DFT results

orthorhombic Bi24V2O41 (P222, #16) / r2SCAN meta-GGA / formation energy relative to the convex hull 0.0 meV/atom / atomization energy per atom 4.14 eV/atom / volumetric mass density 8.81 g/cm^3 / energy of formation including the spin-orbit interaction -1.293 eV/atom
K2ZrSnTe4 (P2/m) / r2SCAN+rVV10 / ε2^inter(3 eV) 3.9 / ε2^inter(5 eV) 9.8
trigonal Na2Al2O(BO3)2 (P-31c, #163) / r2SCAN meta-GGA / Bader partial charge averaged over Na sites 0.90 e / Bader partial charge averaged over Al sites 2.57 e / Bader partial charge averaged over B sites 2.42 e / Bader partial charge averaged over O sites -1.69 e
hexagonal BaIn(BO3)F2 (P6_3/m, #176) / r2SCAN shifted to the HSE06 gap / ordinary refractive index at 589 nm 1.73 / refractive index n in the crystallographic c direction at λ = 589 nm 1.67